Calculations on MgIn6Sn5 (Cmmm) with r2SCAN yield a hyperbolic spectral bandwidth Δ(ħω) of 0.00 eV and a mean interband ε″ (800–2500 nm) of 81.

Calculations on Ca3Mn2WO9 (P21/c) with r2SCAN+U yield a cell volume per atom of 11.4 Å^3/atom.